DFT results

We ran r²SCAN on HSE06 geometries on Mg on Hf's site next to Ti on Hf's site in HfZrO4 in Pc (polar orthorhombic phase, Hf and Zr in alternate (001) planes, charge -1, spin 1/2, about C1 symmetry, nucleus: Hf with 7 O at 2.02 to 2.28 Å, 2.28 Å from the atom with the most spin) (remark: this charge is never the stable one) and found that its net unpaired spin inside the atomic Voronoi polyhedron is -0.011 electrons.